DFT results

compound & symmetry & case & theory & remark & result \\
\hline
TaTi & Cmmm & (001) biaxial strain, ε$_{∥}$ = +3%, ε$_{⊥}$ = 0 & SevenNet-0 (machine-learned potential) & - & E$_{strain}$ 28.20 meV atom⁻¹; mean in-plane stress σ$_{∥}$ (positive = tensile) 8.039 GPa \\
beta-tridymite silicon(IV) oxide & - & +2.25% [0001]/[1$\bar{1}$00] shear strain & DFT-PBE & - & E$_{strain}$ 1.226 meV atom⁻¹; stress in shear 1.020 GPa \\
Ba$_{4}$O$_{15}$PbTi$_{5}$ & P4/mmm & uniaxial [110] strain of -1.5% & MACE-MPA-0 (machine-learned potential) & - & E$_{strain}$ 2.463 meV atom⁻¹; tension-positive uniaxial stress -4.082 GPa \\
InGa3Se4 & P3m1 & +0.75% uniaxial strain along [11-20] & PBE+D3(BJ) & - & E$_{strain}$ 0.299 meV atom⁻¹; tension-positive uniaxial stress 0.551 GPa \\
ordered W$_{0.5}$Mo$_{0.5}$SSe & Cm & +3.6% [010]/[001] shear strain & r2SCAN+D3(BJ) & - & E$_{strain}$ 6.518 meV atom⁻¹; stress in shear 3.033 GPa \\
6H-carborundum & P6$_{3}$mc & uniaxial [11$\bar{2}$0] strain of +0.5% & MEAM (force field) & - & E$_{strain}$ 0.290 meV atom⁻¹; tension-positive uniaxial stress 1.775 GPa \\
CuSnO2 & P4mm & -2% uniaxial strain along [100] & PBE+D3(BJ) & doubtful & E$_{strain}$ 2.479 meV atom⁻¹ \\
ordered W$_{0.5}$Mo$_{0.5}$S$_{2}$ & P$\bar{6}$m2 & +1.5% (0001) biaxial strain & MACE-MPA-0+D3(BJ) (machine-learned potential) & - & E$_{strain}$ 8.143 meV atom⁻¹; mean in-plane stress σ$_{∥}$ (positive = tensile) 4.703 GPa \\
SnSi5 & P3m1 & +3.6% shear strain between [0001] and [11-20] & DFT (r2SCAN) & - & E$_{strain}$ 4.624 meV atom⁻¹; stress in shear 1.843 GPa \\
ordered ZnS$_{0.5}$Se$_{0.5}$ & P3m1 & -1.5% (0001) biaxial strain & RPBE & - & E$_{strain}$ 4.062 meV atom⁻¹; mean in-plane stress σ$_{∥}$ (positive = tensile) -1.899 GPa \\
Cu3Au-type MnNi$_{3}$ & - & -0.5% (111) biaxial strain & MEAM (force field) & - & E$_{strain}$ 0.589 meV atom⁻¹; mean in-plane stress σ$_{∥}$ (positive = tensile) -1.692 GPa \\
Ca$_{2}$F$_{6}$Mg$_{2}$O & Pmmn & -2% (001) biaxial strain & MACE-MPA-0 (machine-learned potential) & - & E$_{strain}$ 4.971 meV atom⁻¹; mean in-plane stress σ$_{∥}$ (positive = tensile) -3.171 GPa \\